Calculated properties

With r2SCAN, we obtain for Ag migration by the vacancy mechanism in W [Pm-3n] (on W's site, paired with a vacancy of W) a Bader atomic charge of silver in the transition-state configuration of -0.53 e, a μ(Ag) at the transition state of 0 μB, a saddle-point relaxation volume of -4.2 Å³ and a nearest silver-tungsten distance at the transition state of 2.59 Å.
With r2SCAN, we obtain for one extra Ag atom in tantalum(III) nitride [P-62m] (occupying a N site after displacing its N atom) a Bader charge on Ag of -0.75 e, a μ(Ag) of 0 μB, a defect relaxation volume of 21.2 Å³, a minimum Ag-N distance of 2.14 Å and a minimum Ag-Ta distance of 2.35 Å.